First-principles data

We ran DFT (PBEsol) on intermetallic Ag2Cu3NiSn2 [Pm, monoclinic] and found that its average volume per atom is 15 Å^3/atom. We ran EAM (force field) on intermetallic Ti2CuAl2 [R3m, rhombohedral] and found that its bulk elastic modulus is 85 GPa.